Calculated properties

CaHfRu₆B₄ [Pmmm]
functional: r2SCAN
crystal density: 9.37 g/cm³
formation energy with respect to competing phases: 65 meV/atom
cohesive energy: 6.33 eV atom⁻¹
density of states at the Fermi energy: 0.58 per eV per atom

In3AsTe2Br2 [P3m1]
functional: r²SCAN+rVV10
crystal density: 5.02 g/cm³
formation energy with respect to competing phases: 28 meV/atom
cohesive energy: 2.95 eV atom⁻¹

Sn₂SICl [Pnma]
functional: r2SCAN
crystal density: 4.39 g/cm³
formation energy with respect to competing phases: 27 meV/atom
cohesive energy: 3.08 eV atom⁻¹

VNiSb [F-43m]
functional: r2SCAN
crystal density: 7.61 g/cm³
formation energy with respect to competing phases: 36 meV/atom
cohesive energy: 4.18 eV atom⁻¹
density of states at the Fermi energy: 0.59 per eV per atom

BaCu₂SeS [P4/nmm]
functional: r2SCAN
crystal density: 6.15 g/cm³
formation energy with respect to competing phases: 33 meV/atom
cohesive energy: 4.12 eV atom⁻¹

Zr₂BTe [P6₃/mmc]
functional: r²SCAN+rVV10
crystal density: 6.90 g/cm³
cohesive energy: 6.13 eV atom⁻¹
density of states at the Fermi energy: 0.528 per eV per atom

BaNiS₂ [Cmcm]
functional: r²SCAN+rVV10
crystal density: 4.59 g/cm³
formation energy with respect to competing phases: 34 meV/atom
cohesive energy: 4.77 eV atom⁻¹
observed: BaNiS2 (tetragonal, P4/nmm): density 4.93 g/cm³ (single crystal, from cell volume, X-ray)

Zr₃AsSe₃ [P6₃/m]
functional: r2SCAN
crystal density: 5.36 g/cm³
formation energy with respect to competing phases: 36 meV/atom
cohesive energy: 5.41 eV atom⁻¹
density of states at the Fermi energy: 0.62 per eV per atom

NbOBr₃ [Ama2]
functional: r²SCAN+rVV10
crystal density: 4.14 g/cm³
formation energy with respect to competing phases: 99 meV/atom
cohesive energy: 4.28 eV atom⁻¹

ThWB₂ [Pnma]
functional: r2SCAN
crystal density: 12.75 g/cm³
formation energy with respect to competing phases: 114 meV/atom
cohesive energy: 6.88 eV atom⁻¹
density of states at the Fermi energy: 0.33 per eV per atom

Ba₂H₃Cl [P-3m1]
functional: r2SCAN
crystal density: 4.20 g/cm³
formation energy with respect to competing phases: 3 meV/atom
cohesive energy: 3.31 eV atom⁻¹

Y7Ir2Se2 [Imm2]
functional: r²SCAN+rVV10
crystal density: 7.09 g/cm³
formation energy with respect to competing phases: 7 meV/atom
cohesive energy: 5.79 eV atom⁻¹
density of states at the Fermi energy: 0.53 per eV per atom

AuF [Cmcm]
functional: r2SCAN
crystal density: 11.76 g/cm³
cohesive energy: 2.83 eV atom⁻¹
density of states at the Fermi energy: 0.264 per eV per atom

L12 YPt₃
functional: r2SCAN
crystal density: 16.24 g/cm³
density of states at the Fermi energy: 0.72 per eV per atom

Sr2La3N3H4 [I4/mmm]
functional: r2SCAN
crystal density: 5.24 g/cm³
cohesive energy: 4.30 eV atom⁻¹

KAlF₄ [P4/mbm]
functional: r²SCAN+rVV10
crystal density: 3.09 g/cm³
formation energy with respect to competing phases: -2 meV/atom
cohesive energy: 5.06 eV atom⁻¹

AuCl [I41/amd]
functional: rev-vdW-DF2
crystal density: 7.68 g/cm³
formation energy with respect to competing phases: 10 meV/atom
observed: density 7.6 g/cm³

AgHgGaSe₃ [C2]
functional: r²SCAN+rVV10
crystal density: 6.66 g/cm³
formation energy with respect to competing phases: 27 meV/atom
cohesive energy: 2.91 eV atom⁻¹

H₃BO₃ [P-1]
functional: r²SCAN+D4
crystal density: 1.66 g/cm³
observed: H3BO3 (triclinic, P-1): density 1.47 g/cm³ (given as specific gravity)

Tl₂HfCl₆ [Fm-3m]
functional: r²SCAN+rVV10
crystal density: 5.49 g/cm³
formation energy with respect to competing phases: -91 meV/atom
cohesive energy: 3.98 eV atom⁻¹
observed: density 5.25 g/cm³

TeCl₆ [R-3]
functional: r²SCAN+D4
crystal density: 2.89 g/cm³

HgScAsI2 [P3m1]
functional: r²SCAN+rVV10
crystal density: 5.90 g/cm³
formation energy with respect to competing phases: 180 meV/atom
cohesive energy: 2.99 eV atom⁻¹

CaCu₂Ge₂ [I4/mmm]
functional: r2SCAN
crystal density: 6.02 g/cm³
cohesive energy: 3.94 eV atom⁻¹
density of states at the Fermi energy: 0.296 per eV per atom

LuCuTe2 [Pnma]
functional: r²SCAN+rVV10
crystal density: 7.68 g/cm³
formation energy with respect to competing phases: 40 meV/atom
cohesive energy: 4.38 eV atom⁻¹